With r2SCAN+rVV10 with HSE06 band edges, we obtain for cubic CdSe (110) on orthorhombic BaPdS₂ (110), lattice match 2 a valence band offset Ev(CdSe) − Ev(BaPdS₂) of -0.263 eV and a conduction band offset Ec(CdSe) − Ec(BaPdS₂) of -0.0747 eV.
With r2SCAN+rVV10 with HSE06 band edges, we obtain for Fm-3m LiCl(100) on P42/mnm MnF2(100), fit 2 a valence band offset Ev(LiCl) − Ev(MnF₂) of -0.957 eV and a conduction band offset Ec(LiCl) − Ec(MnF₂) of 2.12 eV.